At the hybrid DFT (HSE06) level, MoRh₃Zn₂ (space group P4/mmm) (remark: doubtful: it includes the strain energy of another functional's geometry) shows an energy of formation of -0.4 eV per atom. At the vdW-DF2 level, the AuAg₅Zn₆(010) surface (space group Cmmm) (6.6 Å film) (remark: doubtful: it includes the strain energy of another functional's geometry) shows a surface energy of 0.3 J/m². At the DFT-PBEsol level, the (100) surface of Nb8Co (space group I4/mmm) (4.8 Å film) shows a net moment of 0.2 μB per atom. At the MGGAC level, Zn incorporated on the Si sublattice in HP3-silicon(IV) sulfide (1 in 8) shows a net spin moment of the cell of 2 μB and a largest spin moment on one atom of 0.227 μB. According to DFT (LDA), a thin film exposing the (100) face of Mg₂TaN₃ (about 10 Å thick ({11-20} on the underlying hexagonal axes), with Zn for the outermost Mg) has an ionization potential of 6.2 eV. According to r²SCAN+D3(BJ)-ATM, a neutral N vacancy (site 1 of 2) in Ga6N2P3As (space group P3m1) (36-atom cell) (remark: doubtful) has a net spin moment of the cell of 0.471 μB and a largest spin moment on one atom of 0.036 μB. At the DFT-PBEsol level, a neutral He interstitial defect in NaLuRuH₆ (space group F4̄3m) (36-atom cell, from the pure elements) shows a defect formation energy of 1.2 eV. According to hybrid DFT (HSE06), PdPtCu₅ (space group Cm) has a density of states within about 0.4 eV of the Fermi level of 0.281 states/eV per atom. At the DFT (r2SCAN) level, the (001) surface of AuSnSb (space group P213) (6.6 Å film) shows a mean distance to the nearest neighbour of 2.644 Å and a distance between the film's outermost nuclei of 4.782 Å. According to PBEsol+SOC, VTeI (space group P2₁/m) (remark: doubtful) has a mean electron mass of 1.74 electron masses. According to DFT (r2SCAN), ordered NiSi₀.₅Ge₀.₅ (space group P2₁) has a volume of 12 Å³ per atom. According to DFT-PBEsol, the (101) surface of Sc5Ag4Zn (space group P4/mmm) (6.6 Å film) has a theoretical band gap of 0.0 eV. At the MACE-MPA-0 (machine-learned potential) level, Zr₅Fe₄Rh (space group P4/mmm) shows an energy of formation of -0.3 eV per atom. According to DFT-PBEsol, Te substituting for Sb (next to 3 Ga and 1 In) in InGa7P6Sb2 (space group Pm) (1 in 4) has a theoretical widest gap near the Fermi level of 0.344 eV and a theoretical gap between filled and empty levels of 0.000 eV. At the hybrid DFT (HSE06) level, Zn incorporated on the Li sublattice in LiFeSiO₄ (space group Pc) (1 in 4) shows a theoretical widest gap near the Fermi level of 2.005 eV, a theoretical gap between filled and empty levels of 0.264 eV, a net spin moment of the cell of 19 μB and a largest spin moment on one atom of 4.021 μB. At the hybrid DFT (HSE06) level, Ag incorporated on the Sn sublattice in Pb₅SnS₅Te (space group P3m1) (1 in 4) shows a theoretical widest gap near the Fermi level of 0.468 eV and a theoretical gap between filled and empty levels of 0.000 eV. At the PBEsol+DMFT level, the (100) surface of Rb2PdH4 (space group P42/mnm) (11.6 Å film) shows a largest lasting moment of a d shell in the paramagnet of 0.018 μB and a largest instantaneous moment of a d shell of 0.660 μB. At the DFT-PBEsol level, the CrPd₂Au₆(010) surface (space group C2/m) (7.9 Å film) (remark: not the ground state) shows a density of states within about 0.2 eV of the Fermi level of 0.514 states/eV per atom, a spin polarisation near the Fermi level of 33.22 % and a largest spin moment on one atom of 3.819 μB. According to r²SCAN+D3(BJ), a neutral Rh antisite on the Sb site (5-fold site) in La₂YRh₄Sb₃ (space group P4̄m2) (30-atom cell, from the pure elements) (remark: doubtful: it includes the strain energy of another functional's geometry) has a defect formation energy of 2.2 eV. At the PET-OMat-S (machine-learned potential) level, the (001) surface of In3Se2S2 (space group C2/m) (6.6 Å film) shows a surface energy of 0.2 J/m². According to DFT-PBEsol, Ba₄Mg₃Ag (space group P4/mmm) has a volume of 37 Å³ per atom. At the DFT (r2SCAN) level, Si substituting for Al in HgGaAlTe4 (space group I-4) (1 in 5) shows a lattice constant a of 6.265 Å, a lattice constant c of 11.79 Å, a mean distance from the doped site to its 4 nearest neighbours of 2.600 Å and a change in volume per atom of 0.510 %. At the DFT (r2SCAN) level, the neutral Cl vacancy in double perovskite caesium sodium bismuth chloride (30-atom cell) shows a mean outward shift of the defect site's first shell of neighbours of -0.123 Å and a largest shift of a host atom of 0.381 Å. At the DFT (LDA) level, the (100) surface of LiMgBN2 (space group I-4m2) (3.8 Å film) shows an electron affinity of 2.5 eV.